Crystal; Space group; System; Functional; Remark; Result
InB3N3P; Imm2, orthorhombic; -; r2SCAN+D3(BJ); -; formation enthalpy -0.33 eV/atom
BaCrS2; P4/nmm; +3% biaxial strain in the (001) plane; DFT-HSE06; -; largest local magnetic moment (spin contribution) 3.565 μB
LuNiSi; I4_1md, tetragonal; -; DFT-HSE06; -; calculated band-gap energy 0.00 eV
C6H2Br2N2O; P2_12_12_1, orthorhombic; at p = 4 GPa; HSE06+D3; -; calculated minimum direct band gap 2.697 eV
HfPd9Si2; P4/mmm; -; PET-MAD-S 1.6 (machine-learned potential); -; "elastic stiffness c44 83.45 GPa; Poisson's ratio from the Hill-averaged bulk and shear moduli 0.327; polycrystalline P-wave velocity 4.830 km/s; transverse sound velocity vt of the polycrystalline aggregate 2.447 km/s; θD^el 333.1 K"
VNb5Sn2; P-4m2; -; MACE-MPA-0 (machine-learned potential); -; "Voigt–Reuss–Hill shear modulus 62.98 GPa; aggregate Young's modulus Y (VRH) 163.6 GPa; elastic stiffness c11 223.7 GPa; elastic stiffness c12 94.30 GPa; elastic stiffness c13 80.49 GPa; elastic stiffness c33 259.8 GPa"
Al6Te2Se3S; P3m1, trigonal; +2% biaxial (0001) strain at constant perpendicular cell length; r2SCAN+D3(BJ); -; conduction-band effective mass 0.44 m₀
ZnFe2CrO6; R3, rhombohedral; -; DFT-r2SCAN; -; magnetic moment per atom 0.60 μB per atom
WCrO6; -; 2D sheet; DFT-PBEsol; doubtful; CBM depth below vacuum 8.08 eV
MnSn3O8; R-3m, rhombohedral; lattice fixed to that of MnPt3O8; rev-vdW-DF2; -; "nearest-neighbor distance averaged over all atoms 1.988 Å; average distance from the Sn site to its 6 nearest neighbors 2.082 Å"
Sb2Si3S9; P6_3/m, hexagonal; +2% biaxial (0001) strain at constant perpendicular cell length; r2SCAN+D3(BJ); -; calculated minimum direct band gap 2.318 eV
Y2InGaAl3As7; Cm, monoclinic; -; DFT-r2SCAN; -; formation enthalpy -0.68 eV/atom
ordered AlAs0.25Sb0.75; I-42m, tetragonal; -; DFT-r2SCAN; -; "transverse sound velocity vt of the polycrystalline aggregate 2.923 km/s; θD^el 319.4 K"
VIr3; I4/mmm, tetragonal; -; r2SCAN+rVV10; -; formation enthalpy -0.44 eV/atom
MgCuO2; I4mm, tetragonal; lattice fixed to that of MgSnO2; vdW-DF3-opt2; -; "N(E) within ~0.2 eV of EF 0.191 states/eV per atom; avg. Fermi velocity vF 6.223 10⁵ m/s"
cobalt disilicide; Pnnm, orthorhombic; -; PBEsol+DMFT; -; "largest long-lived d-shell local moment in the paramagnetic state 0.098 μB; maximum instantaneous local moment of a d shell 1.320 μB; m*/m_band 1.194"